## BaRh₂Sn (space group R-3m, rhombohedral), uniaxial strain ε = +0.75% along [0001]
DFT (r2SCAN) results
lowest optical phonon frequency at Γ (imaginary shown as negative): 54.24 cm^-1

## GaSSeTl (space group C2/m, monoclinic), uniaxial strain ε = -1.5% along [100]
hybrid DFT (HSE06) results
calculated Eg (direct): 1.508 eV

## Br₅ILi₂Te (space group Cm, monoclinic), uniaxial strain ε = -2% along [100]
PET-OMat-S+D3(BJ) (machine-learned potential) results
cell volume per atom: 28.2 Å3/atom

## Bi₂Mg₂Sr (space group I4/mmm, tetragonal)
PET-MAD-S 1.6 (machine-learned potential) results
formation energy: -0.68 eV per atom